Within r²SCAN+rVV10, a gain peak (mostly the antisymmetric C-H stretch of CH2 bonded to two C) in the infrared difference spectrum (after less before, reacting groups only, field normal to the surface, 20 cm-1 line width) of the step O-H* + Ru(EtCp)2 → O-Ru(EtCp)* + EtCpH on α-Al2O3(0001) (hydroxylated, bridging OH: 15.3 nm⁻²) (1.4 nm² cell) (remark: not checked against measurements; the product may have lower forms) is found to have a ΔIIR gained per cell (equal-height single line) of 17 km/mol.